| crystal | symmetry | system | theory | result |
|---|---|---|---|---|
| IrPdCuGa | F-43m, no. 216 | +1% biaxial strain in the (001) plane | HSE06 hybrid DFT | calculated electronic band gap 0.00 eV |
| Cs2K2Mg4SbAs3 | I4mm, no. 107 | +1.5% biaxial strain in the (001) plane | HSE06 hybrid DFT | cell volume per atom 31.5 Å3/atom |